Formula & Space group & System & Functional & Remark & Result \\
\hline
CdMg₃Zn₂O₆ (cadmium magnesium zinc oxide) & P1 & - & PBEsol & - & theoretical E_gap 1.58 eV \\
Ga₂TeSe & - & freestanding sheet & HSE06@PBE & - & theoretical E_gap 2.10 eV \\
Ru₄AsP & P4mm & zinc substituting for arsenic, substitution level 1/4 & r²SCAN & - & a-axis lattice constant 3.790 angstrom; c-axis lattice parameter 5.893 angstrom; doped-site bond distance d_avg, averaged over the 9 nearest neighbours 2.620 angstrom; change in average atomic volume -0.540 % \\
Pt₃Se₅S & R3 & freestanding sheet, 2 layers thick & PBE+D3(BJ) & doubtful & E_vac − E_VBM 5.06 eV \\
PbZrS2F2 & - & neutral Zr-on-Pb antisite in a sheet, 24-atom cell & PBEsol & - & cell spin magnetic moment 2 μB; maximum site-projected spin moment 0.521 μB \\
KAgBr₂ (potassium silver bromide) & P3̄m1 & (101̄0)-oriented surface, 14.7 Å thick layer & PBEsol & - & conduction band minimum below the vacuum level 3.34 eV \\
TiMoN₂ (titanium molybdenum nitride) & P3̄m1 & (101̄0)-oriented surface, 9.8 Å thick layer & PBE & doubtful: it includes the strain energy of another functional's geometry & surface energy 1.95 J/m^2 \\
WGeSi & I4mm & (110)-oriented surface, 13.8 Å thick layer & PBE & - & D(E) averaged from about 0.2 eV below to about 0.2 eV above E_F 0.552 states/eV per atom \\